Computed values

Mg2Sn3ZnO6 (space group Pm)
functional: HSE06+BSE
median optical transition energy: 4.563 eV

LaCoAs (space group I41md)
functional: HISS
density of electronic states g(E) within roughly 0.2 eV on either side of the Fermi level: 0.384 states/eV per atom